First-principles data

Crystal & Space group & Case & Method & Remark & Result \\
\hline
CaSc$_{2}$Au$_{3}$ & P4/mmm & - & r²SCAN & - & volume per atom 20.7 A^3/atom \\
Sc$_{2}$Co$_{12}$P$_{7}$ (10$\bar{1}$0) & P$\bar{6}$ & - & r²SCAN & on the CoP side of (10−10), N next to Co and Sc, H to Co & ΔE‡_diss(NH$_{3}$*, r²SCAN) 0.69 eV; TS energy for NH$_{3}$ bond scission calculated with the r2SCAN meta-GGA -0.441 eV; final-state energy for NH$_{3}$ dissociation onto adjacent sites (r2SCAN) -1.22 eV \\
ThNb2O7 & C2/m & neutral O vacancy & r²SCAN & - & vacancy-induced change in total magnetic moment 0.00 Bohr magnetons \\
LiNbO3-type ZnTiO$_{3}$ & R3c & vanadium atom occupying a Ti lattice site & the study of a defect (r2SCAN, against HSE06's band edges) & - & formation energy of the defect with the Fermi level at mid-gap, under growth conditions that favour it -0.06 eV \\